First-principles data

Zn(C2H5)(hfac) adsorbed on Ir(111) (hfac: hexafluoroacetylacetonate) was studied in rev-vdW-DF2 (remark: some starts fell apart, so it may be short-lived), where its d_max(O-C) within the adsorbate equals 1.41 Å and its d_max(C-F) within the adsorbate equals 1.37 Å.